Calculated properties

clean Si(001)-(2×1), reaction GeH3SiH3(g) → GeH3* + SiH3* (dissociative adsorption; the two halves go to opposite ends of two neighbouring dimers) at whichever two nearby dimer atoms give the lowest path (bare Si and bare Si), 2.36 nm² surface cell by r2SCAN+rVV10 (remark: not checked against measurements) -> reactant adsorption energy (negative if bound) -0.71 eV, product energy referenced to the separated reactants, at the energetically preferred site found -2.57 eV
amorphous SiO2 with 4.1 OH groups per square nanometer, reaction O-SiH(NMe2)2* + H2O → O-SiH(NMe2)(OH)* + HNMe2 (co-reactant's ligand exchange; following O-H* + SiH(NMe2)3 → O-SiH(NMe2)2* + HNMe2; the grafted Si is bonded to one O of the surface), 1.45 nm² surface cell by HSE06-D3(BJ)//r2SCAN+rVV10 (remark: not checked against measurements; one patch of a glass that a learned potential made) -> reactant adsorption energy (negative if bound) -0.51 eV, reaction energy ΔE, separated reactants → separated products -0.21 eV
Si0.5Ge0.5(100)-(2×1) slab with every dimer atom bonded to a single H, etch step (*Ge)(*GeH)(*Si)SiH + HCl(g) → (*Ge)(*Si)SiHCl + *GeH2 (HCl breaking the Si-Ge dimer bond), initial Si site coordination: 1 H at 1.49 Å + 1 Si at 2.36 Å + 2 Ge at 2.40/2.45 Å, A_cell = 1.22 nm² by ωB97M-V//r2SCAN+rVV10 (remark: not checked against measurements; one random arrangement of the alloy) -> reactant adsorption energy before reaction (negative means binding) -0.17 eV, reaction energy with the separated reactants as the zero of energy -0.96 eV
Ge(111), with one H on each top Ge atom, etch step (*Ge)3GeH + HF(g) → (*Ge)3GeF + H2(g) (HF replacing H), 1.25 nm² cell by r2SCAN+rVV10 (remark: not checked against measurements) -> E_ads of the reactant (negative if bound) -0.17 eV, overall reaction energy (isolated reactants to isolated products) -0.40 eV, reaction energy from separated reactants to adsorbed products -0.44 eV, energy required to desorb the volatile reaction product 0.04 eV
AlN(10-10) with full NH2 coverage of the surface Al sites and full H coverage of the surface N sites (one per site), reaction N-H* + ZnEt2 → N-ZnEt* + C2H6 (first ligand exchange), 0.93 nm² surface cell by HSE06-D3(BJ)//r2SCAN+rVV10 (remark: not checked against measurements) -> reactant adsorption energy (negative if bound) -0.82 eV, reaction energy ΔE, separated reactants → separated products -1.61 eV, best-site reaction energy including product desorption, from separated reactants to separated products (best of the sites found) -1.69 eV, reaction energy from separated reactants to adsorbed products, before desorption -1.89 eV, energy cost of desorbing the gaseous product from the surface 0.28 eV
amorphous Si3N4 with 4.3 NH2 and 4.3 NH per nm², etch step (*N)3Si(NH2) + H2O(g) → (*N)3Si(OH) + NH3(g) (H2O replacing NH2), at the Si that starts bonded to N at 1.73, N at 1.73, N at 1.79 and N at 1.79 Å, whose 1.73 Å bond breaks, 1.16 nm² cell by RPBE//r2SCAN+rVV10 (remark: not checked against measurements; one patch of a glass that a learned potential made; one site of one small amorphous model; the surface is metastable, as it has a lower form) -> E_ads of the reactant (negative if bound) -0.29 eV
clean amorphous Al2O3 surface, ligand transfer O* + SF4 → O-SF3* + F*, which hands F to a top Al atom (originally bonded to 3 O), 1.11 nm² surface cell by r2SCAN+rVV10 (remark: not checked against measurements; a ligand has nearly transferred in the adsorbed state; one patch of a glass that a learned potential made) -> reactant adsorption energy before reaction (negative means binding) -1.25 eV
hydroxylated monoclinic HfO2(-111) with 2.3 terminal and 2.3 bridging OH/nm², reaction O-H* + MoOCl4 → O-MoOCl3* + HCl (first ligand exchange), 1.31 nm² surface cell by r2SCAN+rVV10 (remark: not checked against measurements) -> reactant adsorption energy (negative if bound) -1.67 eV, reaction energy ΔE, separated reactants → separated products -1.66 eV, best-site reaction energy including product desorption, from separated reactants to separated products (best of the sites found) -1.74 eV, reaction energy from separated reactants to adsorbed products, before desorption -2.24 eV, energy cost of desorbing the gaseous product from the surface 0.59 eV